Simulation summary

Within HSE06 on r2SCAN geometries, an In atom (neighbours O at 2.06, 2.10 and 2.26 Å; nearest metal Zn at 2.76 Å; 2.35 Å from the defect) with the most spin in its sphere at an O vacancy holding one H (charge 0; as H on metal; the missing O was bonded to 2 In and 1 Zn; nearest metals Zn at 1.7 Å, In at 2.3 Å, In at 2.4 Å, Ga at 3.2 Å and Ga at 3.7 Å) in underdense amorphous InGaZnO4 of density 4.75 g/cm³ (remark: not checked against measurements; a learned potential made the glass; this method's Ga and In couplings were 30 to 70% too small in two measured radicals; the isotropic part lacks core polarization; this form is never the stable one in HSE06) is found to have an A_iso(¹¹⁵In) of 5045 MHz, a principal ¹¹⁵In hyperfine coupling constant of least magnitude of 4958 MHz, a ¹¹⁵In HFCC (intermediate-magnitude principal component) of 4966 MHz and a ¹¹⁵In HFCC (largest-magnitude principal component) of 5212 MHz. the gas-phase reaction HiPr-amd → CH3CH(CH3)NHC(CH3)NCHCH3 + CH3 (HiPr-amd: N,N'-diisopropylacetamidine) was studied in optB88-vdW//PBE0-D3(BJ) (remark: not checked against measurements), where its enthalpy change for the reaction at 298 K equals 288.8 kJ mol⁻¹. Within LC-ωPBE-D3(BJ)/SMD//B3LYP-D4, the aqueous cleavage of the Si-N bond of Si(OH)3-N(CH3)2 (a cluster model of SiCN) by H3PO4 (3 further explicit waters, etchant at 1 mol/L, associative path) (remark: this method missed its lab check) is found to have a Gibbs free energy of association of the separated reactants into the reactant complex at 25 °C of -33.2 kJ mol⁻¹, a ΔG‡(TS1) vs. separated reactants (Si–O formation, 25 °C) of -10.6 kJ mol⁻¹, a G(adduct intermediate) − G(separated reactants) at 25 °C of -40.6 kJ mol⁻¹, a G_rel(TS2) at 25 °C (Si–N bond rupture, isolated reactants = 0) of -7.8 kJ mol⁻¹ and a relative free energy of the product complex (PC) at 25 °C, with the sum of the isolated reactants set to zero of -102.3 kJ mol⁻¹. Within PBEsol ΔSCF on r2SCAN geometries, Si on Ge's site next to a vacancy of O in rutile GeO2 [P42/mnm] (charge 0, atom: O with 1 Si at 1.67 Å and 2 Ge at 1.90 Å, 1.7 Å from the defect) (remark: such values missed their lab check) is found to have a binding-energy shift of the O 1s photoemission peak from its position in the defect-free material of 0.70 eV. Within HSE06+rVV10 on r2SCAN+rVV10 geometries, one W atom on substrate-free graphene with a V6 hole (one C6 ring removed) and one H attached to each of its 6 rim atoms (remark: the same calculation in r2SCAN+rVV10 missed its lab check; a lower state that displaces an atom of the sheet isn't counted) is found to have a −ΔE_ads at the most stable site, relative to the free atom of 1.36 eV and an energy of the most strongly bound site measured from the adatom state on the pristine sheet of -0.81 eV. rutile TiO2 with 2 Ti replaced by Al and 1 oxygen vacancy in a supercell of 16 formula units (lowest arrangement found, (110) film clamped to the lattice of SnO2, space group P1, the ideal rutile cell's axes a ≤ b, single domain at 0 K and fixed strain) was studied in r2SCAN+rVV10 with PBEsol's Born charges and ε∞ (remark: this method missed its lab check; the rutile cell can't hold a distortion that may lower it; for one orientation of the dopants; the cell is polar, so this may be a frozen ferroelectric's response; undoped rutile TiO2 comes out much too soft), where its mean static relative permittivity equals 72.0, its through-thickness static relative permittivity equals 37.4, its total (electronic + ionic) dielectric constant along a equals 51.3, its static permittivity εb equals 58.3 and its c-axis static dielectric constant equals 107. Within rev-vdW-DF2, the dissociation of adsorbed CH2CO into adsorbed CHCO and H on Rh(111) is found to have a d(C–H) at the transition state for the bond being cleaved of 1.54 angstrom, a TS imaginary mode frequency with a frozen slab (absolute value) of 798 1/cm, a Q_ads^TS (Bader, net) of -0.27 e and a ZPE correction to the forward barrier of -0.14 eV. Zr segregated at the Σ5 (210)[001] symmetric tilt grain boundary in bcc Mo (one solute atom per 0.89 nm²) was studied in DFT-r2SCAN (remark: only its sign was checked against measurements), where its free-surface minus interface segregation energy per solute atom (Rice-Wang, negative = embrittling), with the most stable site on either fracture surface equals -0.54 eV and its areal change in separation energy caused by the solute, for the most favorable site on either fracture surface equals -0.10 J/m². Within HSE06 on r2SCAN geometries, an O atom (bonded to 2 Ga and 1 Zn; to 1 Ga and 2 Zn without the defect; 2.17 Å from the defect) at an O vacancy holding two H (charge 0; as two H on metals; the missing O was bonded to 2 Ga and 1 Zn; nearest metals Zn at 1.9 Å, Ga at 1.9 Å, Ga at 2.1 Å, Ga at 3.0 Å and Ga at 3.1 Å) in a-InGaZnO (In:Ga:Zn = 1:1:4) (remark: such values missed their lab check; a learned potential made the glass; includes a lasting rearrangement of the glass) is found to have a ¹⁷O quadrupole coupling constant (C_Q) of 4.87 MHz. Within r2SCAN on HSE06 geometries, As(O) in zinc oxide (ZnO) (charge 0, spin 1/2, about Cs symmetry, nucleus: Zn with 3 O at 1.95 to 1.97 Å and 1 As at 2.33 Å, 2.33 Å from the atom with the most spin) is found to have a ⁶⁷Zn quadrupolar coupling constant CQ of 11.8 MHz and a spin-up minus spin-down electron count in the atom's Voronoi cell of 0.041 electrons. Within HSE06 on r2SCAN geometries, a Zn atom (bonded to 4 O at 1.92 to 2.02 Å) in a-InGaZnO (In:Ga:Zn = 4:2:3) (defect-free, quenched sample 1) (remark: such values missed their lab check; a learned potential made the glass; the sign means little, as η is near 1) is found to have a ⁶⁷Zn C_Q of 6.0 MHz. Within DFT-r2SCAN, a Ga atom (bonded to 5 O; to 4 O without the defect; 2.76 Å from the defect) at interstitial H (charge +1; as a hydroxyl; nearest metals Ga at 2.5 Å, Zn at 2.6 Å, Ga at 2.8 Å, Ga at 3.4 Å and Zn at 3.5 Å) in a-Ga-Zn-O (cation ratio Ga:Zn = 5:1) (remark: not checked against measurements; a learned potential made the glass; includes a lasting rearrangement of the glass; without the cell's charged background, about 0.2 eV higher per unit of positive charge; with the core hole its sign may differ) is found to have an initial-state ΔBE(Ga 1s) vs. the Ga mean in the defect-free film of 0.12 eV and an initial-state Ga 1s core-level binding energy shift relative to the same atom in the defect-free structure of 0.14 eV. Within PBEsol on HSE06 geometries, the model's 18 O atoms bonded to four Hf in the amorphous HfO2 in a stack of amorphous La2O3 film on amorphous HfO2 (remark: atoms' shifts narrowly missed their lab check; one small model of the interface; includes this model's interface dipole) is found to have a ⟨ΔEB⟩ of O 1s (initial state, zero at the mean line inside the amorphous La2O3) of 1.04 eV, a minimum O 1s binding energy shift without final-state screening, measured from the average line inside the amorphous La2O3 of 0.82 eV and a max. initial-state O 1s BE shift (vs. mean BE inside the a-La2O3) of 1.41 eV. Within HSE06-D3(BJ)//r2SCAN+rVV10, the reaction Si-H* + Ru(EtCp)(dmpd) → Si-Ru(EtCp)* + Hdmpd (ligand exchange on a hydrogen-ended surface; dmpd = 2,4-dimethylpentadienyl) on Si(100)-(2×1), with one H on each dimer atom (1.18 nm² cell) (remark: not checked against measurements) is found to have a ΔE‡ (from the adsorbed state) of 1.37 eV, a transition state energy with respect to the isolated reactants of 0.63 eV, a reverse barrier height with respect to the products in their adsorbed state of 1.45 eV and an effective energy barrier including the desorption step (largest climb from any state to any later state) of 1.59 eV. the gas-phase dissociative ionization e⁻ + GaMe(SH) → GaMe + SH⁺ + 2 e⁻ was studied in PBE0-D3(BJ)//ωB97X-D3(BJ) (remark: not checked against measurements), where its minimum energy thermochemically required for the reaction at 0 K equals 12.49 eV. Within harmonic transition-state theory on rev-vdW-DF2, the dissociation of adsorbed OSiO into adsorbed SiO and O on the Al/Ir-terminated IrAl(110) surface (remark: this method missed its lab check on barriers) is found to have a log10 of the forward rate coefficient in s⁻¹ at 200 °C of 0.0, a log10 of the forward rate coefficient in s⁻¹ at 300 °C of 2.3 and a log10 of the forward rate coefficient in s⁻¹ at 400 °C of 3.9. Within B2GP-PLYP-D3(BJ)//ωB97X-D3(BJ), the gas-phase dissociation B(NMe3) → B + NMe3 (remark: not checked against measurements) is found to have a bond dissociation energy (BDE) at 0 K of 0.91 eV. A vacancy of Ge next to interstitial F in diamond-cubic Ge [Fd-3m] (net spin 1 μB at charge 0 and 2 μB at charge -1) was studied in DFT-r2SCAN (remark: the spin is unsure; depends on the cell's size; this method missed its lab check), where its (0/-) defect level above the top of the valence band equals 0.17 eV and its (0/-) defect level below the bottom of the conduction band equals 0.28 eV. Within B2GP-PLYP-D3(BJ)//ωB97X-D3(BJ), the gas-phase electron-impact dissociative ionization MgCl(NCO) + e⁻ → NCO⁺ + MgCl + 2e⁻ (remark: not checked against measurements) is found to have a minimum energy thermochemically required for the reaction at 0 K of 16.51 eV. the reaction Ru(PhEt)(chd)* + O* → Ru(PhEt)* + cyclo[CH(O)CH2CH2CHCHCH]* on Ru(10-15) (PhEt: ethylbenzene, chd: 1,3-cyclohexadiene) was studied in harmonic transition-state theory on rev-vdW-DF2 (remark: this method missed its lab check on barriers; the barrier may be far too high, as the path may not begin at the reactant's lowest pose; the path may not begin at the reactant's pose; DFT didn't follow the whole path), where its log10 of the backward rate constant in site⁻¹ s⁻¹ at 300 °C and unit coverages equals -10.6. Within DFT-r2SCAN, O hopping between interstitial positions in Ta [Im-3m, #229] (path: the lowest for long-range travel) (remark: the same calculation in PBEsol missed its lab check) is found to have a pressure derivative of the migration barrier, dE_m/dP of 3.1 Å3, a biaxial strain sensitivity of the activation energy for migration, (110) plane, tension positive, signed minimum over orientations of -47 meV/%, a biaxial strain sensitivity of the activation energy for migration, (110) plane, tension positive, signed maximum over orientations of -19 meV/%, a lower limit over orientations of the slope of hopping barrier versus tensile strain, uniaxial loading along [100] of -23 meV/% and a max. dE_m/dε over orientations (uniaxial stress ∥ [100], tensile ε > 0) of 15 meV/%. Within ωB97M-V//ωB97X-D3(BJ), the gas-phase reaction MoO2Cl2 + C6H5OH → MoO(OC6H5)(OH)Cl2 (second reactant: a molecular model of a phenolic hydroxyl; surface modeled: an oxidised carbon mask, or a resist) is found to have an Eckart tunnelling correction κ for the highest-energy TS at 100 °C of 4.2, an Eckart tunnelling correction κ for the highest-energy TS at 200 °C of 2.3, an Eckart tunnelling correction κ for the highest-energy TS at 300 °C of 1.7 and an Eckart tunnelling correction κ for the highest-energy TS at 400 °C of 1.5. Within optB88-vdW//rev-vdW-DF2, the surface reaction SiH3OCH(CH2N(CH3)2)(CH3)(ads) → SiH2OCH(CH2N(CH3)2)(CH3)(ads) + H(ads) on δ-Ni2Si(100) (Ni termination, b < a < c setting) (remark: not checked against measurements) is found to have a reaction energy for separately adsorbed reactants and products of -0.02 eV. AlH(CH3)I(a) → AlH(CH3)(a) + I(a) on the Al-terminated (110) face of Al3Ti was studied in harmonic transition-state theory on optB88-vdW//rev-vdW-DF2 (remark: the same calculation in rev-vdW-DF2 missed its lab check on barriers), where its log10 of the forward rate coefficient in s⁻¹ at 200 °C equals 11.2, its log10 of the forward rate coefficient in s⁻¹ at 300 °C equals 11.4, its log10 of the forward rate coefficient in s⁻¹ at 400 °C equals 11.5, its log10 of the backward rate constant in site⁻¹ s⁻¹ at 300 °C and unit coverages equals 11.9 and its log10 of the fraction of gas-phase collisions with the surface that lead to reaction at 300 °C equals 0.0.